| Formula | System | Method | Remark | Result |
|---|---|---|---|---|
| a free-standing (111) film of 5 cation layers cut from cubic (fluorite, Fm-3m) CeO2 | with 5 HF taken up on each face per 51 Å² cell | r²SCAN+rVV10 | not checked against measurements | mean F–cation distance for F atoms bonded to 1 cation at the surface 2.24 Å; average Bader charge of surface F bonded to 1 cation -0.74 e; average bond length of 3-fold coordinated surface F 2.37 Å; average q_Bader of surface F bound to 3 cations -0.75 e; average bond length of 3-fold coordinated surface O 2.24 Å; average q_Bader of surface O bound to 3 cations -1.11 e |
| a free-standing (001) film of 6 cation layers cut from α-PbO2-type (Pbcn) TiO2 | indexed on a 4.5 × 5.5 × 4.9 Å cell, 2×1 cell, with 2 HF taken up on each face per 50 Å² cell | r²SCAN+rVV10 | not checked against measurements | mean F–cation distance for F atoms bonded to 1 cation at the surface 1.81 Å; average Bader charge of surface F bonded to 1 cation -0.66 e; average bond length of 2-fold coordinated surface O 1.82 Å; average q_Bader of surface O bound to 2 cations -1.07 e; average bond length of 3-fold coordinated surface O 1.99 Å; average q_Bader of surface O bound to 3 cations -1.19 e |
| a free-standing (011) film of 5 cation layers cut from polar orthorhombic (Pmn21) HfO2 | indexed on a 3.4 × 5.1 × 3.8 Å cell, with 2 × (O replaced by 2 F) on each face per 43 Å² cell, faces named by its polarization as cut | r²SCAN+rVV10 | not checked against measurements; the film left that phase as it relaxed, and what it became depends on the search | d̄(F) for F bound to 1 cation at the positive polar face 1.92 Å; mean Bader charge of F bound to 1 cation(s) at the polarization's positive face -0.69 e; mean bond length of fluorine with 2 cation neighbours on the positively polarised face 2.16 Å; average Bader charge of 2-fold coordinated F on the positive polar surface -0.74 e; mean bond length of fluorine with 3 cation neighbours on the positively polarised face 2.20 Å; average Bader charge of 3-fold coordinated F on the positive polar surface -0.77 e |
| unsupported 2-cation-layer (010) slab cleaved from ferroelectric o-ZrO2 (Pca21) | polar axis [001], F-substituted surfaces, 2 O per 27 Å² on each face exchanged for 2 F apiece | r²SCAN+rVV10 | not checked against measurements; it may have no barrier to the lower form; only metastable | mean F–cation distance for F atoms bonded to 1 cation at the surface 1.88 Å; average Bader charge of surface F bonded to 1 cation -0.64 e; average bond length of 4-fold coordinated surface O 2.19 Å; average q_Bader of surface O bound to 4 cations -1.35 e |